Re2S3Se (Cm) / PBE+D3(BJ) / average nearest-neighbor distance at the 6-coordinate Re site 2.438 Å
PtReSe4 (P2/m) / rev-vdW-DF2 / average nearest-neighbor distance at the 6-coordinate Re site 2.524 Å
Re4S4SeTe3 (Pm) / r2SCAN+D3(BJ) / average nearest-neighbor distance at the 6-coordinate Re site 2.544 Å